Simulation summary

1. ordered Ba0.5Sr0.5Sn in Amm2, No. 38: r2SCAN mean atoms-in-molecules (AIM) basin volume for Ba 31.7 Å³, mean atoms-in-molecules (AIM) basin volume for Sr 23.9 Å³, mean atoms-in-molecules (AIM) basin volume for Sn 47.3 Å³
2. TiMnFe in Imma, No. 74: r2SCAN occupation n_3d per Ti atom 2.9, Ti 3d-band center vs. E_F (occupied states) -1.74 eV, occupation n_3d per Mn atom 5.9, Mn 3d-band center vs. E_F (occupied states) -2.04 eV, occupation n_3d per Fe atom 6.8, Fe 3d-band center vs. E_F (occupied states) -2.23 eV
3. C11H10AgF3N6O3S in P-1: r2SCAN+rVV10 energy above the convex hull 347 meV/atom, crystal binding energy relative to isolated atoms 4.71 eV per atom, crystal density 2.20 g/cm³
4. VNi5Pd2 in Pbam, No. 55: r2SCAN magnetization M 0.2 μ_B/atom